First-principles data

Crystal  Symmetry  Theory  Result
BaBi2F11  Ibam  DFT (r2SCAN)  quadrupole coupling size (Bi) 307 MHz; highest NQR line (Bi) 51.1 MHz
Cs4Tl2O  R-3m  DFT (r2SCAN)  states at the Fermi level per eV per atom of its element (Tl 6s) 0.044; states at the Fermi level per eV per atom of its element (Tl 6p) 0.94; states at the Fermi level per eV per atom of its element (O 2p) 0.027